When *AlF<sub>2</sub>I → *AlF<sub>2</sub> + *I on the Al/Ir-terminated IrAl(110) facet is calculated with harmonic transition-state theory on rev-vdW-DF2 (remark: this method missed its lab check on barriers; a pose with a barely broken bond is lower; DFT didn't follow the whole path), the log10 k<sub>fwd</sub> (s⁻¹) at 200 °C is 12.1, the log10 k<sub>fwd</sub> (s⁻¹) at 300 °C is 12.2 and the log10 k<sub>fwd</sub> (s⁻¹) at 400 °C is 12.2. We ran r2SCAN+rVV10 on r2SCAN geometries on an extra indium atom in fluorosilicate glass (SiOF) with F content of 7% (charge 0, mean over cells' lowest sites) (remark: not checked against measurements; the glass is a bond-switching model) and found that its solution energy referenced to bulk In is 2.08 eV and its solution energy relative to an isolated In atom is -0.56 eV.